First-principles data

Crystal & Space group & Case & Method & Result \\
\hline
rhombohedral Sc4AlN5 & R-3m, No. 166 & - & PBE & shear modulus (Hill average) 145.6 GPa; Young's modulus (Hill average) 353.4 GPa; elastic constant C11 412.5 GPa; elastic constant C12 115.1 GPa; elastic constant C13 88.06 GPa \\
cubic tungstic oxide (WO3) & Pm-3m, No. 221 & - & PBEsol & shear modulus (Hill average) 130.6 GPa; Young's modulus (Hill average) 333.0 GPa; energy relative to the P6/mmm structure -0.20 meV/atom; Poisson's ratio (Hill average) 0.275; longitudinal speed of sound in a polycrystal 7.770 km/s \\
LuAlTa2O8 & P2 & - & MACE-MPA-0 (machine-learned potential) & shear modulus (Hill average) 63.51 GPa; Young's modulus (Hill average) 170.6 GPa; Poisson's ratio (Hill average) 0.344; longitudinal speed of sound in a polycrystal 5.670 km/s; transverse speed of sound in a polycrystal 2.768 km/s; elastic Debye temperature 409.5 K \\
Y2ScInN4 & R3m & - & MACE-MPA-0+D3(BJ) (machine-learned potential) & shear modulus (Hill average) 110.1 GPa; Young's modulus (Hill average) 272.6 GPa; elastic constant C11 340.0 GPa; elastic constant C12 105.4 GPa; elastic constant C13 91.21 GPa; elastic constant C33 307.0 GPa \\
trigonal GaAl3In2N6 & P3m1, No. 156 & - & PET-MAD-S 1.6 (machine-learned potential) & shear modulus (Hill average) 90.02 GPa; Young's modulus (Hill average) 231.3 GPa; elastic constant C11 306.7 GPa; elastic constant C12 119.9 GPa; elastic constant C13 101.3 GPa; elastic constant C33 355.4 GPa \\
monoclinic Cs4PdNiAs4 & C2/m, No. 12 & - & PET-OMat-S (machine-learned potential) & shear modulus (Hill average) 8.59 GPa; Young's modulus (Hill average) 21.66 GPa; Poisson's ratio (Hill average) 0.260; longitudinal speed of sound in a polycrystal 2.356 km/s; transverse speed of sound in a polycrystal 1.341 km/s; elastic Debye temperature 136.2 K \\
orthorhombic Ag2Au2OSe & Amm2, No. 38 & - & SevenNet-0 (machine-learned potential) & shear modulus (Hill average) 9.49 GPa; Young's modulus (Hill average) 26.64 GPa \\
Y2InN3 & P-3m1 & - & MACE-MPA-0 (machine-learned potential) & shear modulus (Hill average) 86.72 GPa; Young's modulus (Hill average) 219.0 GPa; elastic constant C11 284.9 GPa; elastic constant C12 93.87 GPa; elastic constant C13 81.64 GPa; elastic constant C33 300.6 GPa \\
tetragonal La2MnAlO6 & P4/mmm, No. 123 & - & MACE-MPA-0 (machine-learned potential) & shear modulus (Hill average) 89.35 GPa; Young's modulus (Hill average) 228.9 GPa; elastic constant C11 289.6 GPa; elastic constant C12 121.6 GPa; elastic constant C13 128.4 GPa; elastic constant C33 238.4 GPa \\
tetragonal InAlSb2 & P-4m2, No. 115 & in the GaAlSb2 lattice & PET-OMat-S (machine-learned potential) & shear modulus (Hill average) 20.00 GPa; Young's modulus (Hill average) 54.53 GPa; elastic constant C11 99.58 GPa; elastic constant C12 42.47 GPa; elastic constant C13 58.08 GPa; elastic constant C33 81.22 GPa \\
monoclinic MgZn5O6 & Cm, No. 8 & - & MACE-MPA-0 (machine-learned potential) & shear modulus (Hill average) 40.92 GPa; Young's modulus (Hill average) 111.0 GPa \\
monoclinic Au3Ag3Sn2 & Pm, No. 6 & - & PET-OMat-S (machine-learned potential) & shear modulus (Hill average) 8.31 GPa; Young's modulus (Hill average) 24.03 GPa \\